Simulation summary

Crystal & System & Method & Remark & l = 0 component of the spin population in the atom's PAW augmentation sphere [electrons] \\
\hline
non-crystalline InGaZnO₄ & H atom (neighbours Ga at 2.09 Å (which has 3 O); nearest O at 2.67 and 2.75 Å; H at 0.774 Å) at an O vacancy holding two H (charge +1; as H2; the missing O was bonded to 2 In and 1 Ga; nearest metals In at 2.1 Å, Ga at 2.3 Å, In at 3.0 Å, Ga at 3.7 Å and Ga at 3.8 Å) & r²SCAN & a learned potential made the glass; it may ionize in a larger cell; this form is never the stable one in HSE06 & -0.002 \\